Simulation summary

Ca2Mg6Sn3 intermetallic (P-62m) by DFT-r2SCAN → n(Sn 5s) per atom summed over filled states 1.7, occupied Sn 5s band center relative to the Fermi level -7.44 eV, n(Sn 5p) per atom summed over filled states 4.4, occupied Sn 5p band center relative to the Fermi level -2.12 eV
V2W3Al intermetallic (C2/m) by DFT-r2SCAN → n(V 3d) per atom summed over filled states 3.9, occupied V 3d band center relative to the Fermi level -1.41 eV, n(W 5d) per atom summed over filled states 5.0, occupied W 5d band center relative to the Fermi level -2.64 eV, n(Al 3p) per atom summed over filled states 2.5, occupied Al 3p band center relative to the Fermi level -3.19 eV
Ba2GaTaO6 (R-3m) by DFT-r2SCAN → n(Ba 5p) per atom summed over filled states 5.9, centre of gravity of the occupied Ba 5p states with respect to the top of the valence band -10.41 eV, n(Ga 4s) per atom summed over filled states 0.5, centre of gravity of the occupied Ga 4s states with respect to the top of the valence band -6.04 eV, n(Ga 4p) per atom summed over filled states 0.8, centre of gravity of the occupied Ga 4p states with respect to the top of the valence band -3.67 eV
MgMnO3 (magnesium manganese oxide) (Pnma) by r2SCAN+U → n(Mn 3d) per atom summed over filled states 4.8, centre of gravity of the occupied Mn 3d states with respect to the top of the valence band -3.89 eV, n(O 2p) per atom summed over filled states 5.1, centre of gravity of the occupied O 2p states with respect to the top of the valence band -2.63 eV
Li2GaAlSi2O8·2H2O (P21) by DFT-r2SCAN → n(H 1s) per atom summed over filled states 0.4, centre of gravity of the occupied H 1s states with respect to the top of the valence band -6.62 eV, n(Si 3p) per atom summed over filled states 0.9, centre of gravity of the occupied Si 3p states with respect to the top of the valence band -3.72 eV, n(O 2p) per atom summed over filled states 5.1, centre of gravity of the occupied O 2p states with respect to the top of the valence band -2.40 eV
YbHg intermetallic (Pm-3m) by DFT-r2SCAN → n(Yb 5d) per atom summed over filled states 2.2, occupied Yb 5d band center relative to the Fermi level -2.67 eV, n(Yb 4f) per atom summed over filled states 13.8, occupied Yb 4f band center relative to the Fermi level -0.34 eV, n(Hg 5d) per atom summed over filled states 9.8, occupied Hg 5d band center relative to the Fermi level -7.74 eV
La4Ag3Ga2 (P-3m1) by DFT-r2SCAN → n(La 5d) per atom summed over filled states 2.3, occupied La 5d band center relative to the Fermi level -1.76 eV, n(La 4f) per atom summed over filled states 0.2, occupied La 4f band center relative to the Fermi level -1.19 eV, n(Ag 4d) per atom summed over filled states 9.7, occupied Ag 4d band center relative to the Fermi level -4.88 eV
CaPtAl4 intermetallic (Pmma) by DFT-r2SCAN → n(Pt 5d) per atom summed over filled states 9.0, occupied Pt 5d band center relative to the Fermi level -5.42 eV, n(Al 3p) per atom summed over filled states 2.3, occupied Al 3p band center relative to the Fermi level -4.06 eV
Y4ScIn3 intermetallic (R-3m) by DFT-r2SCAN → n(Y 4d) per atom summed over filled states 2.1, occupied Y 4d band center relative to the Fermi level -1.58 eV, n(Sc 3d) per atom summed over filled states 1.7, occupied Sc 3d band center relative to the Fermi level -0.75 eV, n(In 5s) per atom summed over filled states 1.2, occupied In 5s band center relative to the Fermi level -5.74 eV
CoNi14Al (Amm2) by DFT-r2SCAN → n(Co 3d) per atom summed over filled states 7.8, occupied Co 3d band center relative to the Fermi level -2.71 eV, n(Ni 3d) per atom summed over filled states 8.8, occupied Ni 3d band center relative to the Fermi level -2.31 eV, n(Al 3p) per atom summed over filled states 2.6, occupied Al 3p band center relative to the Fermi level -4.51 eV
FrBrCl3 (P1) by r2SCAN+rVV10 → n(Br 4p) per atom summed over filled states 4.9, centre of gravity of the occupied Br 4p states with respect to the top of the valence band -2.00 eV, n(Cl 3p) per atom summed over filled states 5.3, centre of gravity of the occupied Cl 3p states with respect to the top of the valence band -1.78 eV
Ni2O(BO3) (Pnma) by r2SCAN+U → n(Ni 3d) per atom summed over filled states 8.1, centre of gravity of the occupied Ni 3d states with respect to the top of the valence band -3.00 eV, n(B 2p) per atom summed over filled states 1.0, centre of gravity of the occupied B 2p states with respect to the top of the valence band -5.43 eV, n(O 2p) per atom summed over filled states 5.0, centre of gravity of the occupied O 2p states with respect to the top of the valence band -3.80 eV
Rb3VO3Se (P2_1/m) by DFT-r2SCAN → n(Rb 4p) per atom summed over filled states 6.0, centre of gravity of the occupied Rb 4p states with respect to the top of the valence band -9.99 eV, n(V 3d) per atom summed over filled states 3.1, centre of gravity of the occupied V 3d states with respect to the top of the valence band -3.19 eV, n(O 2p) per atom summed over filled states 4.9, centre of gravity of the occupied O 2p states with respect to the top of the valence band -2.45 eV
Rb4H2IBr (P2/m) by r2SCAN+rVV10 → n(Br 4p) per atom summed over filled states 5.8, centre of gravity of the occupied Br 4p states with respect to the top of the valence band -1.92 eV
LaMgPd2Ge2 (lanthanum magnesium palladium germanide) (P-3m1) by DFT-r2SCAN → n(La 5d) per atom summed over filled states 2.1, occupied La 5d band center relative to the Fermi level -2.22 eV, n(La 4f) per atom summed over filled states 0.2, occupied La 4f band center relative to the Fermi level -1.62 eV, n(Pd 4d) per atom summed over filled states 9.3, occupied Pd 4d band center relative to the Fermi level -3.51 eV
TaFeCoAl (F-43m) by DFT-r2SCAN → n(Ta 5d) per atom summed over filled states 4.1, occupied Ta 5d band center relative to the Fermi level -3.16 eV, n(Fe 3d) per atom summed over filled states 7.0, occupied Fe 3d band center relative to the Fermi level -1.98 eV, n(Co 3d) per atom summed over filled states 7.8, occupied Co 3d band center relative to the Fermi level -2.61 eV